Calculated properties

ZrCl3 [P63/mcm] / rev-vdW-DF2 (remark: has imaginary modes; open d shells are described poorly without a U) / nearest Cl–Zr separation: 2.549 Å / nearest-neighbour Zr-Zr distance: 3.010 Å